{"formula": "a-HfO2 with OH coverage of 6.7 nm⁻²", "case": "Cl atom (bonded to Al; accepting an H bond from O) of intact adsorbed AlMe2Cl, coverage 0.84 per nm²", "xc": "r2SCAN ΔSCF on r2SCAN+rVV10 geometries", "remark": "its lab check passed, but had no case like this; one small patch, and a learned potential made the glass", "Cl 2p3/2 XPS peak position on a binding-energy scale zeroed at the adsorbate-free surface's vacuum level and calibrated with one measured line [eV]": 203.16}
{"formula": "clean Si(100)-p(2×2) surface with asymmetric dimers", "case": "C atom (bonded to O and Co; one of 2 alike) of intact adsorbed CoCp(CO)2, coverage 0.85 per nm²", "xc": "r2SCAN ΔSCF on r2SCAN+rVV10 geometries", "remark": "not checked against measurements; partly dissociated, with a bond stretched by over 18%", "initial-state part of the C 1s shift (relative to C bonded to O and Co in gaseous CoCp(CO)2) [eV]": 1.26}
{"formula": "H-covered Si0.5Ge0.5(001)-2×1, strained to the lattice of Si (−2.0%)", "case": "reaction GeH4(g) + H* → GeH3* + H2(g) (exchange with a surface group; the molecule's Ge atom gives one of its own H atoms to the leaving group, and takes the surface's) at a surface Si atom, 2.36 nm² cell", "xc": "rev-vdW-DF2//r2SCAN+rVV10", "remark": "not checked against measurements; a lower path may exist; one random arrangement of the alloy", "activation energy from the adsorbed state [eV]": 1.93, "saddle-point energy relative to the separated reactants [eV]": 1.74, "reverse barrier height with respect to the products in their adsorbed state [eV]": 2.11, "overall energy barrier including desorption (largest rise from any state to a later one) [eV]": 1.93}
{"formula": "interstitial F in amorphous In-Ga-Zn oxide (In:Ga:Zn = 3:1:2)", "case": "charge -1, as a fluoride ion, with F bonded to Ga at 1.99 Å, In at 2.28 Å", "xc": "r2SCAN meta-GGA", "remark": "a learned potential made the glass", "highest harmonic vibrational frequency of the defect atoms (host fixed) [1/cm]": 365, "Bader charge of that F [e]": -0.80}
{"formula": "0.25 ML O(hcp)/Ru(0001)-(2×2)", "case": "Ti atom (in C6H18N3Ti; bonded to 3 N, and to 2 O of the surface) of the adsorbed product of the step Ti(NMe2)4 → Ti(NMe2)3* + NMe2*, coverage 0.99 per nm²", "xc": "RPBE ΔSCF on r2SCAN+rVV10 geometries", "remark": "not checked against measurements; the product may have lower forms; less sure for a transition metal in a compound", "core-level Ti 2p3/2 binding-energy shift (relative to Ti bonded to 4 N in gaseous Ti(NMe2)4, after adding the adsorbate-free surface's work function) [eV]": -0.10}
{"formula": "alpha-quartz SiO2", "sg": "P3221, No. 154", "case": "Cu(i), charge +2, spin 1/2, about C1 symmetry, nucleus: Cu with 4 O at 1.89 to 2.26 Å, part of the defect and with the most spin", "xc": "r2SCAN on HSE06 geometries", "remark": "transition-metal guests' couplings missed their lab check; the orbital term is left out, and may be large", "anisotropic part (A∥ − A_iso)/2 of the ⁶³Cu hyperfine interaction [MHz]": 264}
{"formula": "Pca21-phase ZrO2 doped with 12.5% La and 6.25% Ge (cation-site basis) and containing 3.12% compensating O vacancies (O-site basis)", "case": "stress-free, one quasi-random Zr26La4Ge2O62 cell, lowest unconstrained path found for polarization reversal in 32 formula units", "xc": "r2SCAN meta-GGA", "remark": "not checked against measurements; the polar phase is strongly distorted; a more distorted form of the stress-free polar phase is lower", "ferroelectric switching energy barrier [meV per formula unit]": 87.0}
{"formula": "dissociation of adsorbed cyclo[CH(CH2CH3)CH2CH2CH2CH2CH2] into cyclo[C(CH2CH3)CH2CH2CH2CH2CH2]* and H* on Mo(111)", "xc": "harmonic transition-state theory on optB88-vdW//rev-vdW-DF2", "remark": "the same calculation in rev-vdW-DF2 missed its lab check on barriers", "log10 of the forward rate constant in s⁻¹ at 200 °C": 7.0, "log10 of the forward rate constant in s⁻¹ at 300 °C": 7.9, "log10 of the forward rate constant in s⁻¹ at 400 °C": 8.6, "log10 of the reverse rate constant in s⁻¹ at 300 °C, per site at unit coverages": 7.5, "log₁₀ of the surface reaction probability per collision from the gas phase at 300 °C": -1.2}